Calculated properties

Q: What does r²SCAN give for Ba$_3$ZrOs$_2$O$_9$ [P6$_3$/mmc]?
A: The states at the Fermi level per eV per atom of its element (Ba 5d) is 0.077, the states at the Fermi level per eV per atom of its element (Zr 4d) is 0.11, the states at the Fermi level per eV per atom of its element (Os 5d) is 2.16 and the states at the Fermi level per eV per atom of its element (O 2p) is 0.21.

Q: What does r²SCAN+rVV10 give for La$_3$AgO [Pnma]?
A: The states at the Fermi level per eV per atom of its element (La 5d) is 0.86, the states at the Fermi level per eV per atom of its element (La 4f) is 0.080, the states at the Fermi level per eV per atom of its element (Ag 4d) is 0.080 and the states at the Fermi level per eV per atom of its element (O 2p) is 0.028.

Q: What does r²SCAN give for SmCo12B6 [R-3m, No. 166]?
A: The states at the Fermi level per eV per atom of its element (Sm 5d) is 0.29, the states at the Fermi level per eV per atom of its element (Co 3d) is 0.71 and the states at the Fermi level per eV per atom of its element (B 2p) is 0.16.

Q: What does r²SCAN give for V2Ni5Ru [Pbam]?
A: The states at the Fermi level per eV per atom of its element (V 3d) is 0.85, the states at the Fermi level per eV per atom of its element (Ni 3d) is 0.24 and the states at the Fermi level per eV per atom of its element (Ru 4d) is 0.15.

Q: What does r²SCAN give for Hf3Zr2TaN6 [C2/m]?
A: The states at the Fermi level per eV per atom of its element (Hf 5d) is 0.37, the states at the Fermi level per eV per atom of its element (Zr 4d) is 0.59, the states at the Fermi level per eV per atom of its element (Ta 5d) is 0.77 and the states at the Fermi level per eV per atom of its element (N 2p) is 0.11.

Q: What does r²SCAN+rVV10 give for Y6Sn2SbSe3 [C2/m]?
A: The states at the Fermi level per eV per atom of its element (Y 4d) is 0.31, the states at the Fermi level per eV per atom of its element (Sn 5s) is 0.001, the states at the Fermi level per eV per atom of its element (Sn 5p) is 0.17, the states at the Fermi level per eV per atom of its element (Sb 5s) is 0.002, the states at the Fermi level per eV per atom of its element (Sb 5p) is 0.076 and the states at the Fermi level per eV per atom of its element (Se 4p) is 0.048.

Task: estimate the r²SCAN result for YVFe$_2$ [P4/mmm].
Answer: states at the Fermi level per eV per atom of its element (Y 4d) 0.80, states at the Fermi level per eV per atom of its element (V 3d) 0.64 and states at the Fermi level per eV per atom of its element (Fe 3d) 1.53

Task: estimate the r²SCAN+rVV10 result for Ba2SrLaS4 [P2/m, No. 10].
Answer: states at the Fermi level per eV per atom of its element (Ba 5d) 0.45, states at the Fermi level per eV per atom of its element (Sr 4d) 0.21, states at the Fermi level per eV per atom of its element (La 5d) 0.67, states at the Fermi level per eV per atom of its element (La 4f) 0.091 and states at the Fermi level per eV per atom of its element (S 3p) 0.028

Q: What does r²SCAN give for RhPt$_3$B$_2$ [C2/m]?
A: The states at the Fermi level per eV per atom of its element (Rh 4d) is 0.56, the states at the Fermi level per eV per atom of its element (Pt 5d) is 0.32 and the states at the Fermi level per eV per atom of its element (B 2p) is 0.072.

Task: estimate the r²SCAN+rVV10 result for HfNbS$_4$ [P2/m].
Answer: states at the Fermi level per eV per atom of its element (Hf 5d) 0.32, states at the Fermi level per eV per atom of its element (Nb 4d) 1.25 and states at the Fermi level per eV per atom of its element (S 3p) 0.15

Q: What does r²SCAN give for YPt$_7$ [Fm-3m]?
A: The states at the Fermi level per eV per atom of its element (Y 4d) is 0.11 and the states at the Fermi level per eV per atom of its element (Pt 5d) is 1.15.

Q: What does r²SCAN give for LaZr$_8$ [I4/mmm]?
A: The states at the Fermi level per eV per atom of its element (La 5d) is 1.47, the states at the Fermi level per eV per atom of its element (La 4f) is 0.17 and the states at the Fermi level per eV per atom of its element (Zr 4d) is 1.18.